Sb<sub>2</sub>Se<sub>2</sub>Te (space group R3m), iron at the antimony position (next to 3 Se and 3 Te), 1 in 14 by rVV10 → ΔE<sub>sub</sub> 1.10 eV
MgZrPdCu (space group F-43m), neutral Mg-on-Pd antisite, 32-atom cell, from the pure elements by MS1 (remark: doubtful: it includes the strain energy of another functional's geometry) → defect formation energy 2.05 eV
TiRhP (space group P31m), selenium at the phosphorus position (next to 6 Rh and 3 Ti), 1 in 9 by r2SCAN → near-Fermi-level density of states (DOS, window half-width ≈ 0.4 eV) 0.582 states/eV per atom
TaCrP (space group P31m) by r2SCAN+rVV10 → near-Fermi-level density of states (DOS, window half-width ≈ 0.4 eV) 0.654 states/eV per atom
Ba<sub>3</sub>AuAg<sub>3</sub> (space group C2/m) by r2SCAN → near-Fermi-level density of states (DOS, window half-width ≈ 0.4 eV) 0.596 states/eV per atom
La<sub>3</sub>Ru<sub>2</sub> (space group R-3c) by r2SCAN+SOC → near-Fermi-level density of states (DOS, window half-width ≈ 0.4 eV) 0.601 states/eV per atom
SrPtH<sub>4</sub>(001) (space group Immm), 3.5 Å film by HSE06 → valence band maximum below the vacuum level 6.46 eV
hexagonal Mn<sub>3</sub>Ge (space group P6<sub>3</sub>/mmc), copper at the germanium position, 1 in 6 by r2SCAN → ΔE<sub>sub</sub> 0.81 eV
RhCo<sub>5</sub>Ni(11-20) (space group R3m), 5.0 Å film by r2SCAN → near-Fermi-level density of states (DOS, window half-width ≈ 0.2 eV) 0.853 states/eV per atom, spin polarization P close to the Fermi level -56.93 %, largest single-site spin moment (m<sub>max</sub>) 2.136 μB
CuPtSb(001) (space group Cmce), 9.7 Å film by PET-OMAD-S (machine-learned potential) → surface formation energy 1.39 J/m^2
YVO<sub>4</sub> (space group I4<sub>1</sub>/amd), bismuth at the vanadium position, 1 in 6 by HSE06 → cell parameter a 7.163 angstrom, cell length c 6.379 angstrom, average distance from the impurity site to the 4 nearest atoms 1.947 angstrom, relative variation of the volume per atom 2.992 %
CrRh (space group P4/mmm) by PBEsol → softest optical mode frequency at q = 0 (negative if unstable) 164.0 cm-1
Fe<sub>7</sub>Co (space group Fm-3m) by MACE-MPA-0 (machine-learned potential) → atomic volume 11.8 Å^3/atom
Zr<sub>2</sub>Ti<sub>2</sub>CrN<sub>5</sub> (space group I4/mmm), neutral zirconium vacancy defect, 50-atom cell, from the pure elements by WC (remark: doubtful: it includes the strain energy of another functional's geometry) → defect formation energy 4.35 eV
Ag6TaNbS8 (space group P-4m2), neutral Cu interstitial, 32-atom cell, from the pure elements by PBEsol → defect formation energy 1.18 eV
CsCl-type RhIn (space group Pm-3m), cadmium at the rhodium position, 1 in 16 by optPBE-vdW → near-Fermi-level density of states (DOS, window half-width ≈ 0.4 eV) 0.537 states/eV per atom
MgHf<sub>2</sub>Zr (space group P4mm), calcium at the magnesium position, 1 in 9 by r2SCAN (remark: doubtful: the k-mesh, or the interpolation on it, may be too coarse) → cell parameter a 3.116 angstrom, cell length c 9.508 angstrom, average distance from the impurity site to the 12 nearest atoms 3.334 angstrom
MnZn<sub>6</sub>Ga<sub>6</sub> (space group C2/m) by r2SCAN → net spin moment 0.24 μB per atom
Pb<sub>3</sub>SeTe<sub>2</sub>(010) (space group C2/c), 13.4 Å film by HSE06 → electron affinity 3.61 eV
Ni8Sn2Sb (space group Immm) by PBEsol → near-Fermi-level density of states (DOS, window half-width ≈ 0.4 eV) 0.792 states/eV per atom, G<sub>Hill</sub> 60.02 GPa, aggregate Young's modulus Y (VRH) 161.3 GPa, polycrystalline Poisson's ratio ν (Hill average) 0.344, polycrystalline P-wave velocity 5.170 km/s, S-wave velocity of the polycrystalline material 2.520 km/s
Sn<sub>3</sub>ZnO<sub>4</sub> (space group Amm2), 2D sheet, 1 layer by HISS → CBM effective mass 1.64 m_e
InAl<sub>4</sub>PAs<sub>4</sub> (space group Imm2) by DSH → calculated max. energy gap near E<sub>F</sub> 2.268 eV, calculated energy gap between occupied and unoccupied states 2.268 eV
Pd6CuZn2 (space group Fmmm), neutral Cu-on-Pd antisite (next to 2 Cu, 8 Pd and 2 Zn), 27-atom cell by PBEsol → near-Fermi-level density of states (DOS, window half-width ≈ 0.4 eV) 0.562 states/eV per atom
NaBe4As3 (space group P4/mmm), neutral As vacancy (4-fold site), 64-atom cell by r2SCAN → average outward relaxation of the first-neighbor shell around the defect -0.066 angstrom, maximum atomic displacement in the host lattice 0.175 angstrom